Calculated properties

compound  method  remark  log10 of the reverse reaction rate per site in s⁻¹ at unit coverages and 300 °C
I-transfer step from adsorbed Al(CH3)I to the Mo(110) surface, Al(CH3)I* → Al(CH3)* + I*  harmonic transition-state theory on optB88-vdW//rev-vdW-DF2  the same calculation in rev-vdW-DF2 missed its lab check on barriers; an earlier saddle may be higher  10.0